When the gas-phase reaction ZrF4(PH3) → ZrF4 + PH3 is calculated with PBE0-D3(BJ), the Zr-P distance to the leaving ligand in the reactant is 2.994 Å, the total Wiberg-Mayer bond order to the leaving ligand is 0.28, the relaxed force constant of the bond that breaks is 34 N/m, the Bader charge on the leaving ligand in the reactant is 0.09 e and the electronic dissociation energy to unrelaxed fragments is 60 kJ/mol.